Calculated properties

## Ag2Sn (P-3m1, no. 164)
r2SCAN+rVV10 results
bulk modulus: 81 GPa

## AlHf4Se4S4 (F-43m)
r2SCAN+rVV10 results
net magnetic moment: 0.00 μB per atom